| crystal | space group | case | method | remark | E_surf [J m⁻²] |
|---|---|---|---|---|---|
| YWN2 | Pnma | (212) surface | r²SCAN+rVV10 | - | 2.27 |
| Ca3CrS5 | P63/mcm, No. 193 | (10-11) slab | r2SCAN | perhaps lowered by a distortion | 0.60 |